PBEsol predicts that FeRhNi$_4$ (Amm2) ((001)-plane biaxial strain: -1%) has a maximum first-shell bond length around iron of 2.601 angstrom and an out-of-plane strain normal to (001) of 0.897 %.
PET-OMAD-S (machine-learned potential) gives B$_3$Al$_4$As$_6$P (Imm2) a V/N of 18.3 A^3/atom.